{"formula": "SrCaSb(100) surface", "sg": "I4/mmm", "case": "4.8 Å film", "xc": "r²SCAN+D3(BJ)+SOC", "calculated minimum vertical band gap [eV]": 0.571}